Simulation summary

Task: estimate the DFT-PBEsol result for Vac<sub>Cu</sub><sup>0</sup> (site 1 of 4) in Cu<sub>9</sub>Ga<sub>2</sub>Zn (P4/mmm) (vs. pure elements, 48 atoms/cell).
Answer: formation energy 1.07 eV

Task: estimate the r²SCAN+SOC result for P<sub>S</sub> (site 1 of 3) in S<sub>5</sub>Se<sub>3</sub>Sn<sub>3</sub>W (Cm) (1 of 10 replaced) (remark: doubtful: it includes the strain energy of another functional's geometry).
Answer: ΔE<sub>sub</sub> 1.52 eV

Task: estimate the r²SCAN+D3(BJ) result for Cu2ZrSe3 (P21/m).
Answer: enthalpy of formation -0.83 eV atom⁻¹

Q: What does DFT-r2SCAN give for BCMo<sub>2</sub> (Cmcm)?
A: The density of states N(E) averaged over approximately E<sub>F</sub> ± 0.2 eV is 0.365 states/eV per atom.